Calculated properties

Formula	Space group	Method	Formation energy [eV/atom]
RhMg2P	Fm-3m	r²SCAN	-0.3
Ti11Li4B6O12	P21/m	r²SCAN	-2.4
RhZrHf	Fmmm	r²SCAN	-0.6
CaZnS4C4N4	I-4	r²SCAN	-0.2
RuMgLu2	P4/mmm	r²SCAN	-0.4
Rh6KSb4	P-6m2	r²SCAN	-0.4
Mg2AgKF6	P4/mmm	r²SCAN	-3.2
AgSb2S3Br	P21/m	r²SCAN+rVV10	-0.3
K2NaP	F-43m	r²SCAN+rVV10	-0.4
HfRbF5	Cmcm	r²SCAN	-3.8
TaSeS	P3m1	r²SCAN	-1.0
Rh3La2	Cmce	r²SCAN	-0.7